With optB88-vdW//rev-vdW-DF2, we obtain for the splitting of surface-bound CH3CH2CH3 into surface-bound CH3CH2CH2 and one hydrogen adatom on the nickel/silicon-terminated (010) face of NiSi (b the shortest axis, c the longest) (remark: not checked against measurements) a reaction energy with each species adsorbed separately of -0.52 eV.

With B3LYP-D4/C-PCM with no outer waters, we obtain for the aqueous [Mg(C5H7O2)(H2O)4]⁺ ion (octahedral, singlet, ligand bound by 2 carbonyl O; ligand, in any protonation state: acetylacetonate) a bond length r(O-H) at the H bearing the most positive charge of 0.970 Å, an E_ZPE of 546.9 kJ mol⁻¹ and a Mg coordination number of 6.